First-principles data

ordered Cd0.25Zn0.75Te (space group R3m), (11-20) surface plane, 8.7 Å thick by HLE16 → electron affinity 4.27 eV
TaNb2Mo4W4 (space group C2/m) by r2SCAN → mean distance from W to its 8 nearest neighbours 2.764 Å, mean distance from Mo to its 8 nearest neighbours 2.756 Å
Nb2Mo2CN3 (space group P2/m), P substituting for N (site 2 of 3), 1 in 12 by SG4 → density of states within about 0.4 eV of the Fermi level 0.326 states/eV per atom
CrFe3Sb4 (space group P-3m1), (10-10) surface, 10.2 Å film by TM → work function 4.56 eV
MgScRh4 (space group F-43m), Cd substituting for Mg (Cd_{Mg}), on 1 of 4 sublattice sites by r2SCAN → lattice constant a 7.280 Å, mean distance from the doped site to its 16 nearest neighbours 3.057 Å, change in volume per atom 0.295 %
Ag3Zn3Al (space group P63/m), (0001) surface plane, 6.7 Å thick by HSE06 (remark: doubtful: it includes the strain energy of another functional's geometry) → surface energy 0.81 J/m²
β-gallium monosulfide (space group P63/mmc), Sb substituting for Ga (Sb_{Ga}), on 1 of 16 sublattice sites by RS-DDH → calculated widest gap near the Fermi level 1.683 eV, calculated gap between filled and empty levels 1.683 eV [experiment: undoped GaS (P63/mmc): band gap = 2.5 eV]
Co4Cu (space group P-6m2) by MACE-MPA-0 (machine-learned potential) → energy of formation 0.05 eV per atom
4H(b)-tantalum(IV) selenide, Al substituting for Ta (Al_{Ta}) (site 1 of 2), on 1 of 12 sublattice sites by r2SCAN+D3(BJ) → lattice constant a 3.488 Å, mean distance from the doped site to its 6 nearest neighbours 2.525 Å, change in volume per atom 0.833 %
HfRhNiZn (space group I-4m2), (100) surface plane, 6.0 Å thick by AM05 → density of states within about 0.2 eV of the Fermi level 0.719 states/eV per atom
IrCoCuAl (space group F-43m) by r2SCAN → density of states within about 0.2 eV of the Fermi level 0.561 states/eV per atom, mean Fermi velocity 4.666 10⁵ m/s, spin polarisation near the Fermi level -51.45 %, largest spin moment on one atom 1.568 μB
SrMgPt2Sn (space group I-4m2), (100) surface plane, 8.7 Å thick by PET-MAD-S 1.6 (machine-learned potential) → surface energy 1.02 J/m²
ZrAuIn (space group P63mc) by r2SCAN → energy of formation -0.55 eV per atom
ordered Ca2Zn0.75Cd0.25Si (space group Pm-3m) by PET-OMat-S (machine-learned potential) → energy of formation -0.35 eV per atom
BaMg2FeH8 (space group P-3m1) by r2SCAN → lattice constant a 4.532 Å, lattice constant c 6.912 Å
La3ZnIn2 (space group P-3m1) by r2SCAN → density of states within about 0.4 eV of the Fermi level 0.799 states/eV per atom